Calculated properties

crystal	space group	system	method	remark	energy of substitution [eV]
3R-silver gallium oxide	-	chromium on the gallium site, 1/7 substitution	PBEsol	-	-0.15
SrZnOTe	P21	In substituting for Zn, 1 in 8	HSE06	-	1.45
stannite Cu2HgSiTe4	-	indium on the copper site, 1/8 substitution	r2SCAN	doubtful	1.14
hexagonal gallium(II) telluride	P63/mmc	palladium on the gallium site, 1/16 substitution	r2SCAN+D3(BJ)	doubtful: it includes the strain energy of another functional's geometry	1.26
FePtPdNi5	P4/mmm	cobalt on the nickel site (next to 4 Fe and 8 Ni), 1/20 substitution	OFR2	doubtful: it includes the strain energy of another functional's geometry	0.12
La3MnGaSe7	P63	phosphorus on the selenium site (site 2 of 3), 1/28 substitution	PBEsol	not the ground state	1.89
Magnéli phase Ti5O9	-	magnesium on the titanium site (site 1 of 6), 1/10 substitution	PBEsol	doubtful	0.21
2H β-CuCNS	-	aluminum on the copper site, 1/18 substitution	r2SCAN+D3(BJ)	doubtful	2.29
2H-molybdenum(IV) sulfide	-	palladium on the molybdenum site, 1/18 substitution	HSE06+D3(BJ)	doubtful: it includes the strain energy of another functional's geometry	5.64
Ba2Ag4Sn3Bi	P-4m2	antimony on the tin site (4-fold site), 1/12 substitution	PBEsol	-	-0.08
Ba6PtSb2	P31m	In substituting for Sb, 1 in 6	r2SCAN+SOC	doubtful: it includes the strain energy of another functional's geometry	1.76
WSi	P4/nmm	bismuth on the silicon site, 1/16 substitution	PBEsol	-	4.08